HSE06 on r²SCAN geometries run on amorphous InGaZnO4 (cooled at 3 K/ps), O atom (bonded to 3 In and 1 Ga; 2.80 Å from the defect) at an O vacancy holding one H (charge +1; as H on metal; the missing O was bonded to 3 In and 1 Zn; nearest metals Zn at 2.0 Å, In at 2.0 Å, In at 2.7 Å, In at 3.1 Å and Ga at 3.3 Å) (remark: such values missed their lab check; a learned potential made the glass) finished: C_Q (e²qQ/h) of ¹⁷O = -4.03 MHz